Computed values

MACE-MPA-0+D3(BJ) (machine-learned potential) predicts that ordered Ga2S2Te0.5Se0.5 [Imm2, orthorhombic] has a ΔHf of -0.66 eV/atom. SOGGA gives Al2ZnW [I-4m2, tetragonal] (+2% biaxial strain in the (001) plane, other dimensions held) a density of states N(E) averaged over approximately EF ± 0.2 eV of 0.147 states/eV per atom, an E(ε) − E(0) of 13.76 meV atom⁻¹ and a ⟨σ∥⟩ (tension positive) of 7.510 GPa. vdW-DF-C09 gives SrHfIrAl [F-43m] a computed band gap of 0.63 eV. MACE-MPA-0 (machine-learned potential) predicts that ordered Ga0.25Sc0.25In0.5N [Cm, monoclinic] (-2% biaxial strain in the (100) plane) has an atomic volume of 11.5 Å^3/atom.